{"compound": "Ni5CuP", "space_group": "P4/mmm, tetragonal", "system": "at the lattice parameters of Pt5CuP", "method": "optPBE-vdW", "D(E) averaged from about 0.2 eV below to about 0.2 eV above EF [states/eV per atom]": 1.634, "spin polarization ratio near the Fermi energy [%]": -28.61, "highest spin moment of any atom [Bohr magnetons]": 0.248}
{"compound": "TiNbMo6", "space_group": "P4/mmm, tetragonal", "method": "rMS-RPBEl", "D(E) averaged from about 0.2 eV below to about 0.2 eV above EF [states/eV per atom]": 0.599}
{"compound": "HfTiVTe6", "space_group": "P3m1, trigonal", "system": "ε_biax = -1.6% in the (0001) plane", "method": "LDA", "D(E) averaged from about 0.2 eV below to about 0.2 eV above EF [states/eV per atom]": 0.563, "spin polarization ratio near the Fermi energy [%]": 35.87, "highest spin moment of any atom [Bohr magnetons]": 1.209}
{"compound": "MgLaIrGe2", "space_group": "I-4m2", "system": "+3.6% uniaxial strain along [001]", "method": "BLYP", "D(E) averaged from about 0.2 eV below to about 0.2 eV above EF [states/eV per atom]": 0.538, "energy difference ΔE with respect to the unstrained lattice [meV atom⁻¹]": 7.780, "longitudinal stress in uniaxial tension (+) or compression (−) [GPa]": 3.053}
{"compound": "copper indium oxide (CuInO2)", "space_group": "C2, monoclinic", "method": "WC", "D(E) averaged from about 0.2 eV below to about 0.2 eV above EF [states/eV per atom]": 0.371}
{"compound": "Sr2Ca3Pt2", "space_group": "C2/m, monoclinic", "method": "GGA-PBEsol", "D(E) averaged from about 0.2 eV below to about 0.2 eV above EF [states/eV per atom]": 0.398, "Voigt–Reuss–Hill shear modulus [GPa]": 16.29, "Young's modulus (Voigt–Reuss–Hill average) [GPa]": 41.76, "Poisson's ratio (Voigt–Reuss–Hill average)": 0.281, "longitudinal wave speed cL in a polycrystal [km s⁻¹]": 3.143, "polycrystalline shear wave velocity [km s⁻¹]": 1.734}
{"compound": "Hf3ZrCN2", "space_group": "R3m, rhombohedral", "system": "+4.5% strain along [11-20], no Poisson relaxation", "method": "LDA", "D(E) averaged from about 0.2 eV below to about 0.2 eV above EF [states/eV per atom]": 0.487}
{"compound": "A15 V3Ir", "system": "[110]–[001] shear strain: +1.5%", "method": "rMGGAC", "remark": "doubtful: the run may have ended in a false, metastable or unconverged electronic or spin state", "D(E) averaged from about 0.2 eV below to about 0.2 eV above EF [states/eV per atom]": 0.556}
{"compound": "ZrMo2Se4Te2", "space_group": "Cm, monoclinic", "method": "rVV10", "D(E) averaged from about 0.2 eV below to about 0.2 eV above EF [states/eV per atom]": 0.538}
{"compound": "HfFeAl5", "space_group": "P4/mmm, tetragonal", "method": "rMS-RPBEl", "remark": "doubtful: the average over energy may be far from the value at the Fermi level itself, and can even change the other way", "D(E) averaged from about 0.2 eV below to about 0.2 eV above EF [states/eV per atom]": 0.394}
{"compound": "Zr2IrRu3", "space_group": "R-3m", "system": "+1.5% biaxial strain in the (0001) plane", "method": "GGA-PBEsol", "remark": "doubtful: the average over energy may be far from the value at the Fermi level itself, and can even change the other way", "D(E) averaged from about 0.2 eV below to about 0.2 eV above EF [states/eV per atom]": 1.178}
{"compound": "NbW2S5Te", "space_group": "Cm, monoclinic", "system": "ε_biax = -1.5% in the (010) plane", "method": "vdW-DF", "D(E) averaged from about 0.2 eV below to about 0.2 eV above EF [states/eV per atom]": 0.368}